## orthorhombic SrSnO₃ (001) (space group Pnma), t_film = 11.6 Å
CHGNet 0.3.0 (machine-learned potential) results
surface formation energy: 0.89 J/m2

## TiVCo₂Si₂ (100) (space group Pmn2₁), t_film = 7.2 Å
PBE results
surface formation energy: 2.78 J/m2

## rock-salt ScN (110) (space group Fm3̄m), t_film = 12.7 Å
PBEsol results
surface formation energy: 2.89 J/m2

## AgCuAl3 (space group P3m1), (11-20) surface, 8.4 Å film
PBE results
remark: doubtful: it includes the strain energy of another functional's geometry
surface formation energy: 0.73 J/m2

## HfZrO₄ (010) (space group P2₁/m), t_film = 7.1 Å
PBE results
remark: doubtful: it includes the strain energy of another functional's geometry
surface formation energy: 0.93 J/m2

## WC-type NbN (space group P-6m2), (11-20) surface, 4.4 Å film
PBE results
surface formation energy: 2.88 J/m2

## PtNi6 (space group C2/m), (100) surface, 10.0 Å film
PBE results
remark: doubtful: it includes the strain energy of another functional's geometry
surface formation energy: 2.76 J/m2

## AlTaCSi (112̄0) (space group R3m), t_film = 4.5 Å
r2SCAN results
surface formation energy: 2.02 J/m2

## NbPdSi (001) (space group Pnma), t_film = 7.5 Å
PET-OMAD-S (machine-learned potential) results
surface formation energy: 2.35 J/m2

## W2MoSi6 (space group C2/m), (100) surface, 7.8 Å film
PBEsol results
surface formation energy: 2.70 J/m2

## γ-LiAlO₂ (001), t_film = 4.7 Å
PET-MAD-S 1.6 (machine-learned potential) results
surface formation energy: 1.82 J/m2

## galena (PbS) (space group Fm3̄m), (110) slab, t_film = 6.4 Å
PBE results
surface formation energy: 0.58 J/m2

## CrGeTe₂ (100) (space group Pnnm), t_film = 10.2 Å
LDA results
remark: doubtful: it includes the strain energy of another functional's geometry
surface formation energy: 0.59 J/m2

## InGaAlN₃ (001) (space group P2₁), t_film = 14.7 Å
rVV10 results
remark: doubtful: it includes the strain energy of another functional's geometry
surface formation energy: 2.19 J/m2

## MgZr₂O₅ (001) (space group Cmcm), t_film = 10.4 Å
PBE results
remark: doubtful: it includes the strain energy of another functional's geometry
surface formation energy: 1.44 J/m2

## La₃ScGe₃ (112̄0) (space group P6̄m2), t_film = 4.7 Å
r2SCAN results
surface formation energy: 0.99 J/m2

## orthorhombic PtSi (100), t_film = 8.4 Å
PBEsol results
surface formation energy: 1.76 J/m2

## stishovite (SiO₂), (001) slab, t_film = 9.4 Å
PBEsol+D3 results
remark: doubtful: it includes the strain energy of another functional's geometry
surface formation energy: 3.31 J/m2
observed: SiO2 (amorphous): mean surface energy 0.259 J/m² (296 K, surface in air, HF solution calorimetry)

## ScAlN₂ (112̄0) (space group P3m1), t_film = 5.0 Å
PET-OMAD-S (machine-learned potential) results
surface formation energy: 1.66 J/m2

## TiS₂ (110) (space group Pca2₁), t_film = 12.7 Å
PBE results
surface formation energy: 0.26 J/m2

## TaNbN₂ (112̄0) (space group P6̄m2), t_film = 8.9 Å
PBEsol results
remark: doubtful: it includes the strain energy of another functional's geometry
surface formation energy: 2.99 J/m2

## In₂Ga₂PAs₃ (112̄0) (space group R3m), t_film = 4.1 Å
PET-MAD-S 1.6 (machine-learned potential) results
surface formation energy: 0.48 J/m2

## Zn₃S₂Se (112̄0) (space group P3m1), t_film = 7.7 Å
PBE results
remark: doubtful: it includes the strain energy of another functional's geometry
surface formation energy: 0.34 J/m2

## Ga₃AlAs₄ (112̄0) (space group P3m1), t_film = 8.0 Å
WC results
remark: doubtful: it includes the strain energy of another functional's geometry
surface formation energy: 0.63 J/m2

## L10 CoNi (110) (space group P4/mmm), t_film = 3.4 Å
LDA results
surface formation energy: 3.40 J/m2

## Co₂Cu (001) (space group P2/m), t_film = 12.1 Å
PBEsol results
surface formation energy: 1.99 J/m2

## Ru3Pt (space group Imm2), (100) surface, 8.1 Å film
PBEsol results
surface formation energy: 3.35 J/m2

## TaV (100) (space group Cmmm), t_film = 6.4 Å
MACE-MPA-0 (machine-learned potential) results
surface formation energy: 2.46 J/m2

## LaAsTe (010) (space group Pnma), t_film = 4.1 Å
r2SCAN results
surface formation energy: 0.69 J/m2

## Ga₂NAs (110) (space group C2/m), t_film = 3.4 Å
PET-MAD-S 1.6 (machine-learned potential) results
surface formation energy: 0.64 J/m2

## CrB-type YGe (010), t_film = 5.4 Å
PBE results
surface formation energy: 0.99 J/m2

## RuNi₂Si₆ (001) (space group Immm), t_film = 17.5 Å
r2SCAN results
remark: doubtful: it includes the strain energy of another functional's geometry
surface formation energy: 1.85 J/m2